* orthorhombic Pb5Si3 (Amm2): r²SCAN E_f 0.34 eV per atom